DFT results

Crystal & Symmetry & System & Method & Remark & Result & experiment \\
\hline
trigonal AsGa$_{6}$N$_{2}$P$_{3}$ & No. 156 & (0001) plane strained biaxially by +3%, remaining dimensions unchanged & HSE06 & - & N(E) within ~0.4 eV of E$_{F}$ 0.035 states/eV per atom; ΔE vs. the undeformed cell 21.61 meV atom⁻¹; average in-plane stress (σ$_{xx}$ + σ$_{yy}$)/2 (tensile > 0) 6.136 GPa & - \\
monoclinic C$_{2}$CaN$_{2}$Se$_{2}$ & No. 15 & uniaxial strain ε = +2.4% along [010] & HSE06+BSE & - & lowest direct exciton binding energy 1.028 eV; BSE refractive index at 589 nm 2.190 & - \\
B8 magnesium telluride & - & +0.5% isotropic strain within the (0001) plane & r2SCAN+D3(BJ)-ATM & without LO-TO splitting & highest phonon wavenumber at q = 0 (without LO–TO splitting) 312 cm^-1 & - \\
tetragonal MoRh$_{2}$Zn & No. 123 & - & HSE06 & - & cell volume per atom 14 Å3/atom & - \\
rhombohedral AlGa$_{2}$N$_{5}$Y$_{2}$ & No. 166 & - & HSE06 & - & formation energy per atom -0.8 eV per atom & - \\
tetragonal AgNi$_{2}$Zn & No. 123 & - & HSE06 & - & bulk elastic modulus 139 GPa & - \\
CaTaNbO6 & Cm & - & MACE-MPA-0 (machine-learned potential) & - & cell volume per atom 14 Å3/atom & - \\
CoCrF6 & R-3 & - & PBEsol & not the ground state & cell volume per atom 12 Å3/atom & - \\
trigonal S$_{3}$Se$_{2}$TeZr$_{3}$ & No. 156 & -2.4% isotropic strain within the (0001) plane & LDA & - & N(E) within ~0.2 eV of E$_{F}$ 0.213 states/eV per atom; ΔE vs. the undeformed cell 12.93 meV atom⁻¹; average in-plane stress (σ$_{xx}$ + σ$_{yy}$)/2 (tensile > 0) -3.709 GPa & - \\
trigonal C$_{3}$SiTiV & No. 156 & sheared by +1.2% between the [11$\bar{2}$0] and [1$\bar{1}$00] axes & PET-OMAD-S (machine-learned potential) & - & lowest ω$_{opt}$(Γ) (< 0 if imaginary) 115.3 cm^-1 & - \\
tetragonal gallium orthovanadate & No. 82 & - & r²SCAN & - & ε(0) 5 & - \\
rhombohedral Pb$_{5}$Se$_{4}$Te & No. 166 & +2% isotropic strain within the (0001) plane & HISS+SOC & doubtful: the gap is so narrow that the bands may be crossed or inverted & computed band gap E$_{g}$ 0.1 eV & - \\
Sr3Sc2O5Te & P4/mmm & - & HSE06 & - & computed minimum direct band gap 3.374 eV & - \\
rhombohedral Pb$_{5}$S$_{4}$Se & No. 160 & at the lattice parameters of Hg$_{5}$S$_{4}$Se & optB88-vdW & - & computed minimum direct band gap 0.480 eV & - \\
A15 PdTi$_{3}$ & - & - & MS2 & doubtful: it includes the strain energy of another functional's geometry & formation energy per atom -0.3 eV per atom & - \\
rhombohedral AlMgO$_{4}$Sc & No. 160 & - & evGW@r2SCAN & - & computed minimum direct band gap 7.349 eV & - \\
cubic Au$_{7}$Cu & No. 225 & - & PET-OMat-S (machine-learned potential) & - & longitudinal wave velocity of the polycrystalline aggregate 2.892 km/s; aggregate shear-wave velocity V$_{S}$ 0.786 km/s; Debye temperature derived from elastic moduli 103.3 K & - \\
cubic AlGeMo$_{6}$ & No. 200 & - & HSE06 & doubtful: it includes the strain energy of another functional's geometry & formation energy per atom -0.2 eV per atom & - \\
monoclinic Nb$_{2}$Ta & No. 12 & - & PBEsol+DMFT & - & highest long-lived on-site d-electron moment in the paramagnetic (PM) phase 0.149 Bohr magnetons; largest equal-time local magnetic moment of any d shell 1.737 Bohr magnetons; quasiparticle mass enhancement 1.079 & - \\
niggliite (PtSn) & - & - & HSE06 & - & N(E) within ~0.2 eV of E$_{F}$ 0.300 states/eV per atom; avg. Fermi velocity v$_{F}$ 12.66 10⁵ m/s & - \\
monoclinic At$_{3}$Ca$_{5}$P$_{3}$Sr & No. 8 & under 1.5 GPa & PBEsol & - & lowest ω$_{opt}$(Γ) (< 0 if imaginary) 54.70 cm^-1; average high-frequency dielectric constant 6.811; directionally averaged long-wavelength refractive index 2.610 & - \\
rock-salt lead(II) telluride & No. 225 & uniaxial strain ε = +2.25% along [110] & PBEsol & - & ΔE vs. the undeformed cell 2.503 meV atom⁻¹; σ (uniaxial, tension positive) 1.072 GPa & - \\
wurtzite lanthanum mononitride & - & - & r²SCAN & - & formation energy per atom -1.6 eV per atom & LaN (Fm-3m): formation enthalpy = -299.4 kJ/mol (298 K) \\
tetragonal Rb$_{4}$SSe & No. 123 & - & r²SCAN & - & ε(0) 6 & - \\